Calculated properties

## amorphous Al₂O₃ surface bearing 7.2 OH groups per nm², MoCl5 adsorbed on a full inhibitor layer of butanoic acid (bound by nPrCOOH + OH* → C4H7O2* + H2O; 4.5 per nm²), in-plane cell area 1.11 nm²
transition-state theory on rev-vdW-DF2//r2SCAN+rVV10 results
remark: not checked against measurements; one patch of a glass that a learned potential made; the slab has a lower form; with estimated vibrations
log10 k_des (k_des in s⁻¹) for desorption of the intact molecule at 250 °C: 12.9

## interstitial H in amorphous In-Ga-Zn oxide (In:Ga:Zn = 3:1:2), mean over 3 sites with 2 In around the site
HSE06 results
remark: a learned potential made the glass; not checked against measurements; in r2SCAN it would probably ionise first at some sites
lowest E_m for one H jump from metal to metal, charge -1: 1.14 eV

## O interstitial in amorphous InGaZnO₄, at a site where it rests at charge 0 as a peroxide ion, with O bonded to Ga at 1.91 Å, Ga at 2.08 Å, and O bonded to Zn at 2.00 Å, In at 2.17 Å, Fermi level at the conduction band minimum, against ½O2
HSE06 (relaxed in HSE06) results
remark: a learned potential made the glass; not checked against measurements, and a related check on crystals missed; one site in one model; a lower form of another sort isn't counted
ΔE_f (charge -1): 0.58 eV

## slab model of the orthorhombic Pca21 HfO₂ (100) surface (free-standing, 4 cation layers), polar axis along c, 2 H₂O adsorbed on each surface per 25 Å² cell
one-shot HSE06 on r2SCAN+rVV10 orbitals and geometries results
remark: the same calculation in r2SCAN+rVV10 missed its lab check
surface energy σ (mean of both faces, relative to the crystal and free H2O at 0 K): 0.04 J/m²
mean H₂O uptake energy per molecule, relative to the adsorbate-free film (negative if downhill): -1.141 eV

## dissociative splitting of I2(ads) to 2 I(ads) over Si-terminated NiSi₂ (111)
r2SCAN+rVV10//rev-vdW-DF2 results
remark: the same calculation in rev-vdW-DF2 missed its lab check; no saddle was found on the path; the top lies below the separated reactants or products
barrier along the proposed path, relative to the adsorbed reactant: -0.05 eV
apparent activation energy along the proposed path, relative to the reactant in the gas phase: -1.00 eV

## gas-phase dissociation AlCl2(NMe3)⁻ → AlCl(NMe3) + Cl⁻
ωB97M-V//ωB97X-D3(BJ) results
remark: not checked against measurements
reaction energy for dissociation at 0 K: 1.47 eV

## H_i near the HfO₂/SiO₂/Si₀.₇₅Ge₀.₂₅(001) interface (Si₀.₇₅Ge₀.₂₅ strained to Si), 0.4 Å from interface 4 on the Si₀.₇₅Ge₀.₂₅ side, bottom Si₀.₇₅Ge₀.₂₅(001) surface in contact with SiO₂, bound to 2 Si in the +1 charge state and 1 Si in the -1 state
TASK results
remark: one site in one model; shallow levels aren't counted; its depth differs with its charge
stable charge state across the Si₀.₇₅Ge₀.₂₅ band gap: -1 e

## an isolated pair of neutral Te and Pb atoms, lowest electronic state found, relative to the separate atoms
scalar-relativistic PBE0 results
remark: not checked against measurements
interatomic potential at 0.4 Å: 9102.5 eV
interatomic potential at 0.45 Å: 6400.6 eV
interatomic potential at 0.5 Å: 4660.4 eV
interatomic potential at 0.6 Å: 2629.0 eV
interatomic potential at 0.7 Å: 1533.2 eV
interatomic potential at 0.8 Å: 934.4 eV

## bare RuAl(110) surface, surface Ru atom (bonded to 6 Al and 4 Ru, and to 2 C of the adsorbate; 0.2 Å above the adsorbate-free surface's top heavy atom) beside intact adsorbed W(CO)6, at a coverage of 1.00/nm²
r2SCAN ΔSCF on r2SCAN+rVV10 geometries results
remark: its lab check passed, but had no case like this; its calibration, in a metal, may not carry over; at best metastable, as a reacted form is lower
Ru 3d5/2 core-electron binding energy (CEBE) from E_F on a scale anchored to one measured line: 279.25 eV

## monoclinic O₂Zr (space group #14), Cr replacing Zr (Cr_{Zr}), total spin moment of 1 μB in the +1 charge state and 2 μB in the 0 charge state
HISS results
remark: the host also self-traps holes; such values missed their lab check
vertical photoionization energy for hole emission from charge state +1: 2.40 eV

## gas-phase electron-impact dissociative ionization Ga(SiCl₃)Cl₂ + e⁻ → Cl⁺ + Ga(SiCl₃)Cl + 2e⁻
r2SCAN-D4//ωB97X-D3(BJ) results
remark: not checked against measurements
0 K thermochemical threshold energy: 17.18 eV

## amorphous TiO2 with 4.1 OH per nm², trimethoxy(propyl)silane adsorbed, 1.46 nm² cell, gas at 10 Pa
transition-state theory on HSE06-D3(BJ)//r2SCAN+rVV10 results
remark: not checked against measurements; one patch of a glass that a learned potential made
log10 of the equilibrium fractional coverage by the intact molecule at 250 °C, ignoring reactions: -2.9

## cyclo[CCHCH(O)CHCHCH]_ads → cyclo[CCCH(O)CHCHCH]_ads + H_ads at the rhodium (211) surface
harmonic transition-state theory on RPBE//rev-vdW-DF2 results
log10 of the forward rate coefficient in s⁻¹ at 200 °C: 10.7
log10 of the forward rate coefficient in s⁻¹ at 300 °C: 11.1
log10 of the forward rate coefficient in s⁻¹ at 400 °C: 11.5
log10(k_rev/s⁻¹) at 300 °C, per site at unit coverages: 8.2

## RhGe (space group Pnma), r2SCAN structure, axes b < a < c
r²SCAN results
ρ₀λ product along a (constant mean free path approximation): 32.7 ×10⁻¹⁶ Ω m²
ρλ along the b axis at constant λ: 7.73 ×10⁻¹⁶ Ω m²
resistivity–mean free path product for transport along c, constant-λ approximation: 18.5 ×10⁻¹⁶ Ω m²
resistivity times electron mean free path (same λ for all states, from the directional mean of the conductivity): 14.0 ×10⁻¹⁶ Ω m²

## gas-phase reaction HfCl3(O2CH) → HfCl3 + O2CH
a collision-limit estimate on PBE0-D3(BJ) results
remark: not checked against measurements
log10 k_∞ (s⁻¹), upper bound, 200 °C: -37.6
log10 k_∞ (s⁻¹), upper bound, 300 °C: -27.7
log10 k_∞ (s⁻¹), upper bound, 400 °C: -20.8

## tetragonal (P42/nmc) HfO2 with In on 3.12% of the cation sites and Nb on 3.12% of the cation sites, stress-free, one quasi-random Hf30InNbO64 cell
r2SCAN+rVV10 results
cell volume divided by the number of cation sites: 33.06 Å³

## Zr (space group #194), Ni solute
PBEsol on r2SCAN geometries results
remark: the same calculation in r2SCAN missed its lab check on differences between solutes
equilibrium vacancy-mechanism diffusion activation energy Q, measured from its lowest-energy site: 2.81 eV

## gaseous TiCl(OEt), name: chloro(ethoxo)titanium
ωB97M-V//ωB97X-D3(BJ) results
ground state multiplicity M: 3

## CuPd (space group #221), (112) antiphase boundary, one half-crystal displaced by 1/2[111̄] relative to the other
PBEsol on r2SCAN geometries results
remark: the same calculation in r2SCAN missed its lab check
planar fault energy: 200 mJ/m²

## adsorbed SiH₂N(CH₃)₂ on the Ru/Si-terminated (110) surface of CsCl-type RuSi
rev-vdW-DF2 results
nearest surface Si distance from adsorbate N: 2.04 Å
nearest surface Ru distance from adsorbate Si: 2.35 Å
d_min(Si_ads-Si_surf): 2.63 Å
nearest surface Ru distance from adsorbate H: 1.73 Å
C–N bond distance in the adsorbate: 1.48 Å
N–Si bond distance in the adsorbate: 1.87 Å

## an isolated pair of neutral Ca and Bi atoms, lowest electronic state found, spin-unrestricted
scalar-relativistic r2SCAN results
excess of α over β electrons at an interatomic distance of 0.3 Å: 1
excess of α over β electrons at an interatomic distance of 0.35 Å: 1
excess of α over β electrons at an interatomic distance of 0.4 Å: 1
excess of α over β electrons at an interatomic distance of 0.45 Å: 1
excess of α over β electrons at an interatomic distance of 0.5 Å: 1
excess of α over β electrons at an interatomic distance of 0.6 Å: 1

## bare TiN(100), reaction MoO2Br2 → MoO2Br* + Br* at a full inhibitor layer of butanethiol (bound by BuSH → C4H9S* + ½ H2; 5.6 per nm²), 1.78 nm² cell, gas at 10 Pa
transition-state theory on r2SCAN+rVV10 results
remark: not checked against measurements; from a constrained structure, not a true saddle; other bonds change too; the inhibitors move aside, over an unknown barrier; the product can fall back, so it assumes a further step that takes 1 s; the reference layer relaxed to a lower form; the top may be a constrained point on the way into the layer; with estimated vibrations
log10(r_net / s⁻¹) per site at 250 °C, competing reactions neglected: -8.5
log10(r_net / s⁻¹) per site at 400 °C, competing reactions neglected: -6.7
log10(r_net / s⁻¹) per site at 550 °C, competing reactions neglected: -6.3

## a-Si₃N₄ with 4.3 NH₂/nm² and 4.3 NH/nm², bis(ethylcyclopentadienyl)ruthenium adsorbed on a full inhibitor layer of 2,2,6,6-tetramethyl-3,5-heptanedione (enol) (bound by Hthd + NH2* → C11H19O2* + NH3; 1.7 per nm²), less one molecule per cell,, in-plane cell area 1.16 nm²
transition-state theory on r2SCAN+rVV10 results
remark: not checked against measurements; crowded by its periodic images; one patch of a glass that a learned potential made; the reference layer relaxed to a lower form; the slab has a lower form; with estimated vibrations
Arrhenius E_des for intact molecular desorption at 250 °C: 0.93 eV
log10 of the desorption prefactor of the molecularly adsorbed species in s⁻¹ at 250 °C: 18.2
log10 k_des (k_des in s⁻¹) for desorption of the intact molecule at 150 °C: 7.1
log10 k_des (k_des in s⁻¹) for desorption of the intact molecule at 250 °C: 9.3
log10 k_des (k_des in s⁻¹) for desorption of the intact molecule at 350 °C: 10.7

## HfZrO4 (space group Pc), Co on Hf's site, net spin 3 μB at charge -2 and 2 μB at charge -3
HSE06 results
remark: such values missed their lab check
Franck–Condon energy E_FC in final charge state -2, from the ground-state geometry of initial charge state -3: 1.38 eV
Huang–Rhys S of the final charge state -2 after a vertical transition at the geometry of charge state -3: 51
effective phonon energy at charge -2, -2/-3 configuration coordinate: 23 meV
effective phonon energy at charge -3, -2/-3 configuration coordinate: 18 meV

## reaction of IrF₆(g) with 3/4 Si₂H₆(g) to give Ir(s), 3/2 SiF₄(g) and 9/4 H₂(g)
RPBE//rev-vdW-DF2 results
remark: this method missed its lab check, putting depositions too far uphill
ΔE_rxn (electronic): -13.00 eV
reaction Gibbs energy at 200 °C with all gaseous species at partial pressures of 1 bar: -14.04 eV
reaction Gibbs energy at 300 °C with all gaseous species at partial pressures of 1 bar: -14.24 eV
reaction Gibbs energy at 400 °C with all gaseous species at partial pressures of 1 bar: -14.45 eV

## H impurity at the bcc Mo Σ5 (310)[001] symmetric tilt GB, interstitially segregated, 3.19 solute atoms per square nanometre
r2SCAN + Landauer transport results
remark: this method missed its lab check on pure metals' clean boundaries
solute contribution to the specific grain boundary resistance: 0.058 fΩ m²
area-normalized resistance: 0.724 fΩ m²
average electron reflection coefficient: 47.1 %
ballistic Landauer conductance per unit area: 0.6496 ×10¹⁵ S/m²

## MoSi₂ (space group #139), freestanding [001]-oriented nanowire, 1.02 nm in diameter,, longitudinal transport at 300 K, one 48-atom Mo₁₆Si₃₂ unit per period
PBEsol + non-self-consistent spin-orbit coupling on rescaled r2SCAN geometries results
remark: not checked against measurements; the k-mesh may miscount a channel
ballistic conductance: 5.05 G₀
ballistic conductance per unit cross-sectional area: 0.479 ×10¹⁵ S/m²
specific ballistic conductance (G/A) divided by its bulk value: 3.42
bulk-normalized conductivity (CRTA, same τ as bulk): 2.10

## AlIr (space group #221), Ge_Ir at the (110) APB, displacement vector 1/2[11̄1], after lateral displacement from the ideal structure
PBEsol on r2SCAN geometries results
remark: not checked against measurements
segregation energy at the site closest to the fault plane (negative = bound): -1.025 eV

## single-layer MoS₂ after substitution of 8.6 S/nm² by F, 1.40 nm² slab cell
RPBE//r2SCAN+rVV10 results
remark: a rebuilt layer, which a real surface needn't reach
change in the vacuum level from the unmodified surface, with potentials aligned deep in the slab: -0.23 eV

## GaAs (space group F-43m), Be on Ga's site at the antiphase boundary on (110), after sliding sideways from the ideal structure, charge -1, relative to its site in the bulk
PBEsol on rescaled r2SCAN geometries (VASP) results
remark: not checked against measurements
relative energy of the site adjacent to 1 Ga and 3 As atoms at a distance of 0.9 Å from the middle of the fault: 0.236 eV
segregation energy at a site with 4 arsenic neighbours, 3.0 Å from the fault centre: 0.014 eV
segregation energy at a site with 4 arsenic neighbours, 5.0 Å from the fault centre: -0.007 eV

## NTa (space group #187), He diffusing interstitially, highest-lying saddle-point configuration for helium migration in the [001] direction, with 3 Ta and 3 N beside the migrating atom
r²SCAN results
Bader charge on He: -0.10 e
V_Bader(He): 3.2 Å³

## methyl-functionalized amorphous SiO₂ (model of SiOCH) with 2.8 Si-CH₃/nm² and 1.4 OH/nm², reaction OH* + BuCCH → C6H9* + H2O (BuCCH = 1-hexyne), at a gas pressure of 10 Pa, in a 1.45 nm² simulation cell
transition-state theory on r2SCAN+rVV10 results
remark: this method missed its lab check on sticking probabilities; one patch of a glass that a learned potential made; the slab may have a lower form; with estimated vibrations
log10(A / s⁻¹) for the reaction from the adsorbed state at 250 °C: 12.0
decadic logarithm of the rate coefficient in s⁻¹ for reaction out of the adsorbed state at 250 °C: -9.5